Calculated properties

At the DFT (r2SCAN) level, GdV6Sn6 (P6/mmm) shows a number of 5s electrons per tin atom in filled states of 1.4, a DOS-weighted average of E − E_F over occupied Sn 5s states of -7.68 eV, a number of 5p electrons per tin atom in filled states of 2.9 and a DOS-weighted average of E − E_F over occupied Sn 5p states of -2.96 eV. According to DFT (r2SCAN), Bi1 O8 Pa1 Si2 (I-4m2, tetragonal) has a number of 5f electrons per protactinium atom in filled states of 1.4, a barycentre of the filled part of the Pa 5f band referenced to the valence band edge E_v of -2.86 eV, a number of 3p electrons per silicon atom in filled states of 0.8, a barycentre of the filled part of the Si 3p band referenced to the valence band edge E_v of -4.75 eV, a number of 2p electrons per oxygen atom in filled states of 5.0 and a barycentre of the filled part of the O 2p band referenced to the valence band edge E_v of -3.18 eV. At the DFT (r2SCAN) level, Ge1 Pt1 Sr1 (P2_13, cubic) shows a number of 5d electrons per platinum atom in filled states of 9.1, a DOS-weighted average of E − E_F over occupied Pt 5d states of -3.59 eV, a number of 4s electrons per germanium atom in filled states of 1.6, a DOS-weighted average of E − E_F over occupied Ge 4s states of -8.85 eV, a number of 4p electrons per germanium atom in filled states of 3.3 and a DOS-weighted average of E − E_F over occupied Ge 4p states of -3.02 eV. At the r2SCAN+U level, Ca1 Mg14 O16 Ti1 (P4/mmm, tetragonal) shows a number of 3d electrons per titanium atom in filled states of 2.6, a barycentre of the filled part of the Ti 3d band referenced to the valence band edge E_v of -1.83 eV, a number of 2p electrons per oxygen atom in filled states of 5.5 and a barycentre of the filled part of the O 2p band referenced to the valence band edge E_v of -5.80 eV. At the DFT (r2SCAN) level, B4 Ir2 La2 Rh3 (Fmmm, orthorhombic) shows a number of 5d electrons per lanthanum atom in filled states of 2.0, a DOS-weighted average of E − E_F over occupied La 5d states of -3.35 eV, a number of 4f electrons per lanthanum atom in filled states of 0.2, a DOS-weighted average of E − E_F over occupied La 4f states of -2.50 eV, a number of 4d electrons per rhodium atom in filled states of 8.1 and a DOS-weighted average of E − E_F over occupied Rh 4d states of -3.38 eV. According to DFT (r2SCAN), Al1 Ge2 Y3 (Pnma, orthorhombic) has a number of 4p electrons per germanium atom in filled states of 3.2 and a DOS-weighted average of E − E_F over occupied Ge 4p states of -2.60 eV. At the DFT (r2SCAN) level, Cd1 Cr4 Cu1 Se8 (F-43m, cubic) shows a number of 4p electrons per selenium atom in filled states of 4.7 and a DOS-weighted average of E − E_F over occupied Se 4p states of -2.87 eV. At the DFT (r2SCAN) level, Al1 C1 Ta2 (R3m, rhombohedral) shows a number of 5d electrons per tantalum atom in filled states of 4.0, a DOS-weighted average of E − E_F over occupied Ta 5d states of -3.58 eV, a number of 3p electrons per aluminum atom in filled states of 2.2, a DOS-weighted average of E − E_F over occupied Al 3p states of -3.56 eV, a number of 2p electrons per carbon atom in filled states of 3.2 and a DOS-weighted average of E − E_F over occupied C 2p states of -5.31 eV. According to r2SCAN+U, Cd1 O12 Pu3 Rb4 (Im-3m, cubic) has a number of 5f electrons per plutonium atom in filled states of 4.7, a barycentre of the filled part of the Pu 5f band referenced to the valence band edge E_v of -2.04 eV, a number of 2p electrons per oxygen atom in filled states of 4.6 and a barycentre of the filled part of the O 2p band referenced to the valence band edge E_v of -2.44 eV. According to DFT (r2SCAN), orthorhombic zirconium tungsten phosphate has a number of 4d electrons per zirconium atom in filled states of 1.7, a barycentre of the filled part of the Zr 4d band referenced to the valence band edge E_v of -3.63 eV, a number of 5d electrons per tungsten atom in filled states of 3.1, a barycentre of the filled part of the W 5d band referenced to the valence band edge E_v of -4.06 eV, a number of 3p electrons per phosphorus atom in filled states of 1.0 and a barycentre of the filled part of the P 3p band referenced to the valence band edge E_v of -4.86 eV. According to DFT (r2SCAN), N1 P1 Zr3 (Cmcm, orthorhombic) has a number of 4d electrons per zirconium atom in filled states of 2.9, a DOS-weighted average of E − E_F over occupied Zr 4d states of -2.68 eV, a number of 3p electrons per phosphorus atom in filled states of 3.7, a DOS-weighted average of E − E_F over occupied P 3p states of -4.29 eV, a number of 2p electrons per nitrogen atom in filled states of 4.1 and a DOS-weighted average of E − E_F over occupied N 2p states of -4.94 eV. According to DFT (r2SCAN), B5 Ni12 Sn1 (Immm, orthorhombic) has a number of 2p electrons per boron atom in filled states of 2.7 and a DOS-weighted average of E − E_F over occupied B 2p states of -5.33 eV. According to DFT (r2SCAN), Ca2 Ge3 P1 Pt4 (P-4m2, tetragonal) has a number of 3p electrons per phosphorus atom in filled states of 3.8 and a DOS-weighted average of E − E_F over occupied P 3p states of -4.57 eV. At the DFT (r2SCAN) level, Ga1 La1 Ni1 Rh1 Sn1 (P4/nmm, tetragonal) shows a number of 4d electrons per rhodium atom in filled states of 8.5, a DOS-weighted average of E − E_F over occupied Rh 4d states of -2.45 eV, a number of 4s electrons per gallium atom in filled states of 1.2, a DOS-weighted average of E − E_F over occupied Ga 4s states of -6.76 eV, a number of 4p electrons per gallium atom in filled states of 1.9 and a DOS-weighted average of E − E_F over occupied Ga 4p states of -3.06 eV. According to r2SCAN+rVV10, C3H6N2O4 (P2_1/c, monoclinic) has a number of 2p electrons per carbon atom in filled states of 2.6, a barycentre of the filled part of the C 2p band referenced to the valence band edge E_v of -3.90 eV, a number of 1s electrons per hydrogen atom in filled states of 0.7, a barycentre of the filled part of the H 1s band referenced to the valence band edge E_v of -4.52 eV, a number of 2p electrons per oxygen atom in filled states of 4.4 and a barycentre of the filled part of the O 2p band referenced to the valence band edge E_v of -2.77 eV. At the DFT (r2SCAN) level, Au1 Cu2 Sc1 (Pmmn, orthorhombic) shows a number of 3d electrons per scandium atom in filled states of 2.0, a DOS-weighted average of E − E_F over occupied Sc 3d states of -2.53 eV, a number of 3d electrons per copper atom in filled states of 9.7, a DOS-weighted average of E − E_F over occupied Cu 3d states of -2.96 eV, a number of 5d electrons per gold atom in filled states of 9.6 and a DOS-weighted average of E − E_F over occupied Au 5d states of -5.37 eV.